## Q³ α-cristobalite SiO2(101) surface (4.9 SiOH nm⁻²), band of the skeletal bend at CH bonded to two C and Hf (mixed with the skeletal bend at C bonded to three C and Hf; Hf-C stretch of C bonded to three C and Hf; the 3rd highest in wavenumber of 3 such; 2 modes per cell) at the reacting site after the step O-H* + Hf(MeCp)2Me(OMe) → O-Hf(MeCp)2Me* + MeOH, cell area 1.6 nm²
rev-vdW-DF2 results
remark: such values missed their lab check in r2SCAN+rVV10; the product may have lower forms
harmonic band position averaged over modes with intensities as weights: 349 1/cm